First-principles data

formula; case; method; remark; core-level Ga 2p binding-energy shift (relative to its element's mean in the defect-free film, mean over 16 sites where that is Ga) [eV]; core-level Ga 2p binding-energy shift (relative to its element's mean in the defect-free film, lowest of 16 sites where that is Ga) [eV]; core-level Ga 2p binding-energy shift (relative to its element's mean in the defect-free film, highest of 16 sites where that is Ga) [eV]; core-level Ga 2p binding-energy shift (relative to its element's mean in the defect-free film, mean over the 5 sites where it's bonded to 4 O) [eV]; core-level Ga 2p binding-energy shift (relative to its element's mean in the defect-free film, mean over the 10 sites where it's bonded to 5 O) [eV]
glassy Ga2O3; metal atom (of those within 4 Å) whose 1s level changes most at interstitial H (charge +1); HSE06 ΔSCF on r2SCAN geometries; "not checked against measurements; a learned potential made the glass; without the cell's charged background, about 0.2 eV higher per unit of positive charge; some sites include a lasting rearrangement of the glass"; 0.27; -0.49; 0.77; 0.51; 0.23